DFT results

With r2SCAN, with half a hole, we obtain for sinoite (disilicon dinitride oxide) (element: Si, hole: half) a Si K-edge position E_0 (first inflection, half core hole) of 1845.7 eV, a position of the lowest-energy peak in the silicon K-edge X-ray absorption spectrum with a half core hole of 1846.3 eV, an absorption cross section at the first peak of the Si K edge (half core hole) of 0.431 Mb and a half-core-hole (HCH) energy of the silicon K-edge absorption maximum of 1846.3 eV.